Compound; Space group; Case; Theory; Remark; Result
Y3RhPd2InSn2(110); Amm2; 3.6 Å thick; r²SCAN+SOC; doubtful; density of electronic states g(E) within roughly 0.2 eV on either side of the Fermi level 0.705 states/eV per atom
Ce2Ru2Al; -; slab cut parallel to the (010) plane, approximately 10 Å thick, with La on the outermost Ce sites; HSE06; -; density of electronic states g(E) within roughly 0.2 eV on either side of the Fermi level 0.547 states/eV per atom
CoCuSn4; R-3m; -; SOGGA; -; density of electronic states g(E) within roughly 0.2 eV on either side of the Fermi level 0.434 states/eV per atom
CaCu4Zn4; -; slab cut parallel to the (101) plane, thickness ≈ 11 Å, indices referred to the ordered cell; OFR2; -; density of electronic states g(E) within roughly 0.2 eV on either side of the Fermi level 0.424 states/eV per atom
Ti3Ru; Immm; -; HSEsol; -; "density of electronic states g(E) within roughly 0.2 eV on either side of the Fermi level 0.762 states/eV per atom; average electron speed at the Fermi level 3.224 10⁵ m/s"
MgSc3Ru2; P4/mmm; -; r²SCAN+D3(BJ)-ATM; doubtful; density of electronic states g(E) within roughly 0.2 eV on either side of the Fermi level 0.611 states/eV per atom
Mn2CrCGe(100); I4/mcm; 10.4 Å thick; vdW-DF; -; "density of electronic states g(E) within roughly 0.2 eV on either side of the Fermi level 0.719 states/eV per atom; spin polarization around the Fermi energy 5.19 %; max. atomic spin moment ms 3.020 μB"
HfCuZn; P-6m2; (11-20) surface, 6.4 Å film; TASK; -; density of electronic states g(E) within roughly 0.2 eV on either side of the Fermi level 0.703 states/eV per atom